{"compound": "3C-SiC", "space_group": "F-43m", "system": "H on C's site, charge +3", "method": "HSE06 (partly with r²SCAN force constants) + T-matrix", "remark": "not checked against measurements; the defect's scattering is probably a little low; a charged defect's resonance can depend on the cell's size; from a small supercell, whose images affect the defect strongly; rough, as an atom is too loosely held to be harmonic", "lowest phonon scattering resonance frequency (sharp or broad) from phase-shift analysis [THz]": 4.8}
{"compound": "α-alumina", "space_group": "No. 167", "system": "S at the O position, charge-neutral", "method": "PBEsol (partly with r²SCAN force constants) + T-matrix", "remark": "not checked against measurements", "lowest phonon scattering resonance frequency (sharp or broad) from phase-shift analysis [THz]": 5.9}
{"compound": "indium gallium zinc oxide", "space_group": "No. 160", "system": "Si at the Zn position, ordered cell, defect charge +2", "method": "PBEsol (partly with r²SCAN force constants) + T-matrix", "remark": "not checked against measurements; the defect's scattering is probably a little low; a charged defect's resonance can depend on the cell's size; the real, disordered material conducts heat much less well", "lowest phonon scattering resonance frequency (sharp or broad) from phase-shift analysis [THz]": 2.2}
{"compound": "aluminum antimonide", "system": "Mo at the Al position, q = +1, 2 unpaired spins", "method": "PBEsol (partly with r²SCAN force constants) + T-matrix", "remark": "not checked against measurements; the defect's scattering is probably a little low; a charged defect's resonance can depend on the cell's size; leaves out scattering by the defect's spin or reorientation", "lowest phonon scattering resonance frequency (sharp or broad) from phase-shift analysis [THz]": 1.6}